Calculated properties

crystal & symmetry & case & functional & remark & result \\
\hline
amorphous Si3N4 with 4.3 NH2 and 4.3 NH per nm² & - & reaction N-H* + MoCl5 → N-MoCl4* + HCl at a full inhibitor layer of acetic acid (bound by AcOH + NH2* → C2H3O2* + NH3; 4.3 per nm²), 1.16 nm² cell, gas at 10 Pa & transition-state theory on optB88-vdW//r²SCAN+rVV10 & not checked against measurements; a higher saddle may lie on the way; from a constrained structure, not a true saddle; its edge-sharing tetrahedra may be unusually reactive; one patch of a glass that a learned potential made; the by-product is still bonded; the slab has a lower form; with estimated vibrations & log10 of the back-reaction rate constant in s⁻¹ at 400 °C 9.0 \\
GaAl$_{7}$N$_{8}$ & No. 8 & carbon on the nitrogen site, ordered alloy structure, 2a position with a local environment of 3 Al and 1 Ga, site–neighbour distances averaging 1.91 Å & DD-RSH-CAM & this method missed its lab check & charge-state transition level (0/+) referenced to the VBM 1.19 eV; charge-state transition level (0/+) under the CBM 4.80 eV; charge-state transition level (-/0) referenced to the VBM 2.13 eV; charge-state transition level (-/0) under the CBM 3.86 eV \\